First-principles data

- ZrVBr₆ (zirconium vanadium bromide) [P-31m], at 3 GPa: LDA+U net spin moment 0.00 μB per atom
- intermetallic CrMn₂Ni [P4/mmm]: optB88-vdW (remark: doubtful) net spin moment 1.18 μB per atom
- TiMoS₃Se [Cm], constrained to the TiZrS₃Se lattice: HSE03 net spin moment 0.33 μB per atom
- IrCrO₄ (iridium chromium oxide) [Cmmm]: r2SCAN+rVV10 (remark: doubtful) net spin moment 0.23 μB per atom
- intermetallic RhNiAg₄ [Pmmm]: PBEsol net spin moment 0.09 μB per atom
- intermetallic FeAu₂Rh [I-4m2], at 4 GPa: rev-vdW-DF2 net spin moment 0.96 μB per atom
- intermetallic VCrIr₃Co₃ [P-6m2]: mBEEF (remark: doubtful) net spin moment 0.27 μB per atom
- FeIn3 [P42/mnm], on the lattice of RuIn3: mBEEF net spin moment 0.51 μB per atom
- LiFe₂Si (lithium iron silicide) [Fm-3m]: mBEEF net spin moment 0.64 μB per atom
- In₂MnZnF₆ (indium manganese zinc fluoride) [Fm-3m], (110) in-plane biaxial strain of +1%: HSE06 net spin moment 0.50 μB per atom
- intermetallic AgNi₂Co₃ [P4/mmm]: HSE06 net spin moment 1.28 μB per atom
- intermetallic ScCuCoGa [F-43m], constrained to the ScIrCoGa lattice: PBEsol net spin moment 0.02 μB per atom
- Cd3HgMn2Te6 [P3m1]: LDA (remark: not the ground state) net spin moment 0.83 μB per atom
- FeO₂ (iron oxide) [P4₂nm]: PBE0 net spin moment 0.00 μB per atom
- MgVI4 [R-3m], +3.6% uniaxial strain along [11-20]: optB88-vdW+U net spin moment 0.50 μB per atom
- Mn₂OsSi (manganese osmium silicide) [F-43m]: r2SCAN (remark: not the ground state; doubtful: the run may have ended in a false, metastable or unconverged electronic or spin state) net spin moment 1.88 μB per atom
- NiSbO2 [C2221]: LDA net spin moment 0.25 μB per atom
- intermetallic PtCoZnGa [F-43m]: HSE06 (remark: not the ground state) net spin moment 0.42 μB per atom
- Eu₂O₂Se [P-3m1]: PBEsol+SOC net spin moment 2.39 μB per atom
- intermetallic TiAu₂ [I4/mmm]: LDA (VWN) net spin moment 0.00 μB per atom
- CoZn3Te4 [P-42m]: LDA net spin moment 0.00 μB per atom
- intermetallic TaCoIrAl [Pmmm], constrained to the TaRuIrAl lattice: HSE06 net spin moment 0.42 μB per atom
- intermetallic MnGa [Cmcm], +2.4% shear, axes [100] and [010]: TM net spin moment 1.53 μB per atom
- BaFe₂SbAs [I4mm], constrained to the BaMn₂SbAs lattice: HSE06 (remark: doubtful: it relaxed to a cell whose proportions differ from the given one's by over 8%) net spin moment 1.47 μB per atom
- VInSbF6 [P3], +2% biaxial strain in the (0001) plane: r2SCAN+rVV10 net spin moment 0.33 μB per atom
- ZrMoSe2Te2 [P2/m]: M06-SX net spin moment 0.29 μB per atom
- Nb2MoCo [P4/mmm]: r2SCAN net spin moment 0.33 μB per atom
- CsErS₂ (cesium erbium sulfide) [R-3m], (0001) in-plane biaxial strain of +2.4%: r2SCAN0 net spin moment 0.75 μB per atom
- intermetallic Fe₅W₃ [R32]: r2SCAN+rVV10 net spin moment 1.23 μB per atom
- TiVTa₂O₈ (titanium vanadium tantalum oxide) [Imm2]: r2SCAN net spin moment 0.25 μB per atom
- CuAlF6 [R-3]: PBEsol+SOC net spin moment 0.25 μB per atom
- intermetallic CrCo₂Al [Fm-3m], (001) in-plane biaxial strain of +2%: PBEsol net spin moment 0.75 μB per atom; vs experiment: unstrained CrCo2Al (Fm-3m): saturation moment per atom 0.388 μB (ground state)